DFT results

bixbyite In2O3 (Ia-3), N on O's site next to Zn on In's site, charge +2, spin 1, on the In site with 6 O at a mean 2.19 Å, about C1 symmetry, nucleus: In with 5 O at 2.09 to 2.18 Å, 2.68 Å from the atom with the most spin by DD-PBE0 on HSE06 geometries → quadrupole coupling eQVzz/h of ¹¹⁵In 301 MHz, net spin on the atom (in its Voronoi cell) 0.015 electrons